Calculated properties

monoclinic UPbNa2Te4 (P2/m) by r²SCAN+rVV10 → effective hole mass parallel to b 0.43 m0, [101] hole mass 29 m0
trigonal Sr6N3HI2 (P-3m1) by r²SCAN+rVV10 → mh* (ab plane) 9.6 m0
monoclinic FeLi4Po3O12 (P2) by r²SCAN → effective hole mass parallel to b 4.9 m0, hole effective mass at 20° from the c* axis 6.1 m0, hole effective mass mh* at 20° from [100] 20 m0
tetragonal MoFe3Sr4O12 (P4/mmm) by r²SCAN+U → mh* (ab plane) 3.1 m0, hole effective mass along c 0.35 m0
orthorhombic GaMnBa2S5 (Cmc21) by r²SCAN+rVV10 → a-axis hole effective mass 0.70 m0, hole effective mass along c 24 m0
BaIn4Te7 (Pmn21) by r²SCAN+rVV10 → effective hole mass parallel to b 0.32 m0, hole effective mass along c 2.3 m0, a-axis hole effective mass 3.0 m0
orthorhombic ThSr2H8 (Immm) by r²SCAN → a-axis hole effective mass 0.35 m0, effective hole mass parallel to b 0.80 m0, hole effective mass along c 2.1 m0
Rb2MgPd2O6 (C2/m) by r²SCAN → hole effective mass mh* at 2° from [100] 1.5 m0, effective hole mass parallel to b 1.9 m0, hole effective mass at 2° from the c* axis 9.7 m0
trigonal CoCd2Br6 (P-31m) by r²SCAN+U+rVV10 → mh* (ab plane) 3.3 m0, hole effective mass along c 12 m0
orthorhombic TaTiBa2O6 (Immm) by r²SCAN+U → hole effective mass along c 2.2 m0, effective hole mass parallel to b 3.9 m0, a-axis hole effective mass 5.2 m0
monoclinic C14H20ClN (P21) by r²SCAN+rVV10 → a-axis hole effective mass 1.6 m0, effective hole mass parallel to b 2.2 m0
orthorhombic InNaOSe (Pmc21) by r²SCAN → a-axis hole effective mass 1.4 m0, hole effective mass along c 2.2 m0, effective hole mass parallel to b 3.7 m0